Mg2AgAu (P4/mmm) was studied in r²SCAN, where its permittivity at 633 nm (ε1) equals -23 and its permittivity at 633 nm (ε2) equals 11.
ScRu2RhGa4 (R-3m) was studied in r²SCAN, where its permittivity at 633 nm (ε1) equals 2.9 and its permittivity at 633 nm (ε2) equals 20.
Within r²SCAN, Sc2Ir (Pnma) is found to have a permittivity at 633 nm (ε1) of 2.2 and a permittivity at 633 nm (ε2) of 18.
Within r²SCAN, SrIn6Sn5 (Immm) is found to have a permittivity at 633 nm (ε1) of -30 and a permittivity at 633 nm (ε2) of 33.
HfPt2Zn3 (P6/mmm) was studied in r²SCAN, where its permittivity at 633 nm (ε1) equals -7.3 and its permittivity at 633 nm (ε2) equals 15.
Ca3Pd2Zn9 (Immm) was studied in r²SCAN, where its permittivity at 633 nm (ε1) equals -16 and its permittivity at 633 nm (ε2) equals 15.
Within r²SCAN+rVV10, Ba2AgBi3 (Pmm2) is found to have a permittivity at 633 nm (ε1) of 7.5 and a permittivity at 633 nm (ε2) of 17.
Within r²SCAN, Ba2ZnIn (P4/mmm) is found to have a permittivity at 633 nm (ε1) of -7.1 and a permittivity at 633 nm (ε2) of 14.